Calculations on Mg₂Gd₃Si₃O₁₁N in No. 82 with DFT (r2SCAN) yield an E_f of -3.19 eV/atom. Calculations on the ordered W₀.₅Mo₀.₅O₃(101̄0) surface in No. 156 with DFT (r2SCAN) (remark: may be polar) yield a specific surface energy of 1.97 J m⁻². With DFT (r2SCAN), we obtain for Co2Ni2Pt in I4/mmm an E_f of -0.01 eV/atom. Calculations on GaRh₇Fe₆ in No. 148 with DFT (r2SCAN) yield a K0 of 214 GPa.